Calculated properties

HfV2C (Cmmm) / WC / density of states within about 0.2 eV of the Fermi level 0.830 states/eV per atom / mean Fermi velocity 2.537 10⁵ m/s